Simulation summary

Fe2VN3 (P3m1, No. 156) was studied in PBEsol, where its DOS within ~0.4 eV of E_F equals 0.709 states/eV per atom, its electron spin polarization in an energy window around E_F equals 11.19 % and its largest on-site spin moment equals 0.327 μB.
Al4Hf3C6 (R-3m, No. 166) was studied in r2SCAN, where its DOS within ~0.4 eV of E_F equals 0.124 states/eV per atom.
TiTaSi2 (P-6m2, No. 187) was studied in r2SCAN, where its DOS within ~0.4 eV of E_F equals 0.465 states/eV per atom.
A neutral O interstitial in Ti2C (Fd-3m) (24-atom cell) was studied in revTPSS, where its DOS within ~0.4 eV of E_F equals 0.502 states/eV per atom.